Computed values

## HgZnSn₂Sb₄ (I4̄, No. 82)
r2SCAN results
formation enthalpy: -0.05 eV/atom

## HgCdZn₂Te₄ (P4̄m2, No. 115)
PBEsol results
volume: 31.0 Å³ per atom